First-principles data

Compound & Space group & Case & Method & Remark & Result \\
\hline
Na$_2$BaGeSSe$_3$ & P1, #1 & - & DFT (r2SCAN) & - & hole mass (harmonic mean over directions) 1.055 m_e \\
TaKSe$_2$ & P6$_3$/mmc, #194 & - & MACE-MPA-0 (machine-learned potential) & without LO-TO splitting & top optical phonon 240 cm-1 \\
ZrIr2Si & Cmcm & -2.25% biaxial strain in the (010) plane, other dimensions held & DFT (PBEsol) & - & density of states within about 0.2 eV of the Fermi level 0.543 states/eV per atom; energy relative to the unstrained cell 31.65 meV/atom; mean in-plane stress, positive in tension -15.47 GPa \\
Ga$_3$Sc$_5$ & P4/mmm, #123 & - & MACE-MPA-0 (machine-learned potential) & doubtful: it relaxed to a cell whose proportions differ from the given one's by over 8% & bulk modulus 68 GPa \\